DFT results

According to r²SCAN+SOC, a phosphorus-on-nitrogen substitution (P_N) (next to 3 Ga and 1 In) in monoclinic InGa3N3As (#8) (1 in 12) has a D(E) averaged from about 0.4 eV below to about 0.4 eV above EF of 0.062 states/eV per atom.
At the r²SCAN+rVV10 level, orthorhombic Zr2NbMoS8 (#44) shows a lattice constant a of 3.415 angstrom, a b of 24.63 angstrom and a c-axis length of 5.916 angstrom.
According to PBEsol+D3(BJ), tetragonal B2PAs(110) (#122) (9.8 Å film) has an electron affinity χ of 4.80 eV.
At the DFT-PBEsol level, hexagonal FeCoPt(11-20) (#187) (8.2 Å film) shows a magnetic moment of 1.68 μB/atom.
At the r²SCAN+SOC level, trigonal LaSc2NO2 (#164) shows a D(E) averaged from about 0.4 eV below to about 0.4 eV above EF of 0.237 states/eV per atom.
At the DFT-PBEsol level, a vanadium-on-titanium substitution (site 2 of 3) in trigonal Ti10Ge7 (#162) (1 in 20) shows a substitutional energy of 0.46 eV.
According to DFT-HSE06, tetragonal Y5Ru4Ga(101) (#123) (13.3 Å film) has a workfunction of 3.55 eV.
At the DFT-r2SCAN level, cubic PtCo3Al4 (#229) shows a R at 589 nm of 38.37 %, an index of refraction n for 589 nm light of 2.728, an imaginary part of the refractive index at 589 nm of 1.952, an index of refraction n for 193 nm light of 2.281 and an imaginary part of the refractive index at 193 nm of 2.016.
According to DFT-r2SCAN, a neutral Al-on-Ti antisite in ZrTi2Al5 (C2/m) (32-atom cell) has an average outward displacement of the defect's nearest neighbors of -0.016 angstrom and a maximum change in position of a host atom of 0.090 angstrom.
At the DFT-HSE06 level, a neutral missing niobium atom (v_Nb) (site 3 of 3) in monoclinic Hf5Nb3CN7 (#6) (32-atom cell, from the pure elements) (remark: doubtful: it includes the strain energy of another functional's geometry) shows an E_form of 0.47 eV.
At the DFT-PBEsol level, neutral nitrogen in an interstitial position (N_i) in tetragonal V5Mo4 (#139) (27-atom cell) shows a D(E) averaged from about 0.4 eV below to about 0.4 eV above EF of 0.753 states/eV per atom.
At the r²SCAN+SOC level, hexagonal TaW3N4(11-20) (#187) (7.2 Å film) (remark: doubtful: it includes the strain energy of another functional's geometry) shows a surface energy σ of 2.09 J/m^2.
At the DFT-PBEsol level, tetragonal Ir8Cu(100) (#139) (4.0 Å film) shows a D(E) averaged from about 0.2 eV below to about 0.2 eV above EF of 1.311 states/eV per atom.
At the HSEsol level, the (100) surface of Fe2PdNi (I4/mmm) (5.4 Å film) (remark: doubtful: the cells may be in different spin or electronic states, so their differences needn't come from the stated change) shows a D(E) averaged from about 0.2 eV below to about 0.2 eV above EF of 0.317 states/eV per atom and a spin polarization near the Fermi level of -22.80 %.
At the MACE-MPA-0 (machine-learned potential) level, orthorhombic TiNiCuAl (#44) shows a volume per atom of 13.2 Å³/atom.
According to PET-OMat-S (machine-learned potential), TaNb3W5 (Imm2) has a bulk modulus B of 235 GPa.